First-principles data

When antipolar o-ZrO2 (Pbca) doped with 12.5 cat.% Sc and with F on 6.25% of the anion sites (0 GPa, Zr28Sc4O60F4 quasirandom supercell, single configuration) is calculated with r2SCAN+rVV10 (remark: not checked against measurements), the energy relative to the polar Pca21 phase is -11.2 meV per formula unit. We ran LDA on antipolar orthorhombic (Pbca) Hf0.5Zr0.5O2 with Cr on 6.25% of the cation sites and compensating vacancies on 1.56% of the O sites (stress-free, one quasi-random Hf15Zr15Cr2O63 cell) (remark: not checked against measurements) and found that its energy relative to the polar Pca21 phase is -8.4 meV per formula unit. When m-HfO2 (space group P21/c) with substitutional Al at 6.25% and Si at 3.12% of cation sites plus charge-compensating vacancies at 1.56% of O sites (0 GPa, Hf29Al2SiO63 quasirandom supercell, single configuration) is calculated with LDA (remark: not checked against measurements), the energy relative to the polar Pca21 phase is -31.7 meV per formula unit. When Sm:ZrO2 in the antipolar Pbca phase, 6.25 cation% Sm, with compensating V_O on 1.56% of O sites (0 GPa, Zr30Sm2O63 quasirandom supercell, single configuration) is calculated with r2SCAN (remark: not checked against measurements), the energy relative to the polar Pca21 phase is -4.2 meV per formula unit. We ran HSE06 on r2SCAN+rVV10 geometries on N:HfO2 (antipolar Pbca, N on 3.12% of anion sites, compensating V_O on 1.56% of O sites) (Hf32O61N2 supercell, zero stress) (remark: not checked against measurements) and found that its energy relative to the polar Pca21 phase is -10.7 meV per formula unit. We ran r2SCAN on antipolar ZrO2 (orthorhombic, Pbca, No. 61) with cation-site occupancies of 3.12% Gd and 3.12% Ga and a compensating O-site vacancy fraction of 1.56% (0 GPa, Zr30GdGaO63 quasirandom supercell, single configuration) (remark: not checked against measurements) and found that its energy relative to the polar Pca21 phase is -8.4 meV per formula unit. We ran r2SCAN on tetragonal (P42/nmc) Hf0.5Zr0.5O2 with La on 6.25% of the cation sites, Ti on 3.12% of the cation sites and compensating vacancies on 1.56% of the O sites (stress-free, one quasi-random Zr15Hf14La2TiO63 cell) (remark: the same calculation in r2SCAN+rVV10 missed its lab check) and found that its energy relative to the polar Pca21 phase is 7.5 meV per formula unit. We ran r2SCAN on monoclinic P21/c ZrO2 doped with 3.12% Ge on the cation sites (0 GPa, Zr31GeO64 quasirandom supercell, single configuration) (remark: not checked against measurements) and found that its energy relative to the polar Pca21 phase is -46.6 meV per formula unit. When antipolar orthorhombic Pbca HfO2 with cation fractions of 12.5% lanthanum and 6.25% molybdenum (0 GPa, Hf26La4Mo2O64 quasirandom supercell, single configuration) is calculated with HSE06 on r2SCAN+rVV10 geometries (remark: not checked against measurements), the energy relative to the polar Pca21 phase is 11.1 meV per formula unit. We ran PBEsol on Y:ZrO2 in the antipolar Pbca phase, 6.25 cation% Y, with compensating V_O on 1.56% of O sites (0 GPa, Zr30Y2O63 quasirandom supercell, single configuration) (remark: not checked against measurements) and found that its energy relative to the polar Pca21 phase is -6.5 meV per formula unit. We ran PBEsol on ZrO2 in the monoclinic P21/c phase, Ga substituting on 3.12% of cation sites and F on 1.56% of anion sites (0 GPa, Zr31GaO63F quasirandom supercell, single configuration) (remark: not checked against measurements) and found that its energy relative to the polar Pca21 phase is -50.4 meV per formula unit. When antipolar orthorhombic (Pbca) Hf0.5Zr0.5O2 with Al on 6.25% of the cation sites, Y on 6.25% of the cation sites and compensating vacancies on 3.12% of the O sites (stress-free, one quasi-random Hf14Zr14Al2Y2O62 cell) is calculated with HSE06 on r2SCAN+rVV10 geometries (remark: not checked against measurements), the energy relative to the polar Pca21 phase is -10.7 meV per formula unit.